Calculated properties

La4Pt (space group I4/m) by r2SCAN => electron occupation of the 5d subshell per lanthanum atom 2.2, mean energy of the filled lanthanum 5d states measured from the Fermi level -1.37 eV, electron occupation of the 4f subshell per lanthanum atom 0.1, mean energy of the filled lanthanum 4f states measured from the Fermi level -1.34 eV, electron occupation of the 5d subshell per platinum atom 8.9, mean energy of the filled platinum 5d states measured from the Fermi level -3.50 eV